First-principles data

compound & symmetry & case & theory & remark & result \\
\hline
In5P4Sb & Imm2 & - & hybrid DFT (HSE06) & - & formation enthalpy -0.3 eV atom⁻¹ \\
HfFe2Ni3 & Imm2 & - & DFT (r2SCAN) & - & average distance d_avg from Ni to the 6 nearest atoms 2.506 Å \\
Pd4AuSn & C2/m & - & r²SCAN-L & doubtful: it includes the strain energy of another functional's geometry & formation enthalpy -0.3 eV atom⁻¹ \\
(010) LaCu2F6 surface & C2/m & d_slab = 6.1 Å & DFT (PBEsol) & - & surface formation energy 0.4 J m⁻² \\